Within PBEsol, the band of the O-H stretch of weakly hydrogen-bonded OH bonded to Si (one mode per cell) at the reacting site before the step O-SiH3* + H2O → O-SiH2(OH)* + H2 (earlier: SiH3(NiPr2) binds at O-H and loses NiPr2 as HNiPr2) on alpha-cristobalite SiO<sub>2</sub> (101) surface carrying 4.9 × 10¹⁴ single silanols/cm² (computational cell 1.6 nm² in area) (remark: not checked against measurements; rough, from few k-points) is found to have an in-plane IR intensity per cell (x + y) of 440 km/mol.